Simulation summary

| Crystal | Space group | Case | Method | Result |
|---|---|---|---|---|
| CoNiTe2 | P-3m1 | - | DFT (PBEsol) | minimum optical phonon frequency ω_min at the Γ point (imaginary modes negative) 92.57 cm⁻¹ |
| Mo6NiS8 | R-3 | pressure: 12 GPa | DFT (PBEsol) | a-axis length 8.825 Å; c 10.23 Å; mass per unit volume 6.431 g/cm^3; ⟨d_NN⟩ 2.314 Å; minimum first-shell coordination distance d_min of S 2.132 Å; largest S–ligand distance in the first coordination shell 2.480 Å |